First-principles data

monoclinic HfO2 (space group P21/c), vacancy of Hf next to a vacancy of O, charge -1, spin 1/2, on the O site with 3 Hf at a mean 2.08 Å, about C1 symmetry, nucleus: Hf with 7 O at 2.04 to 2.26 Å, 4.6 Å from the atom with the most spin by PBEsol on HSE06 geometries (remark: this charge is never the stable one; the isotropic part lacks core polarization) => isotropic hyperfine coupling constant of ¹⁷⁷Hf 1.55 MHz, axial hyperfine constant b of hafnium-177 with A∥ = a + 2b 0.99 MHz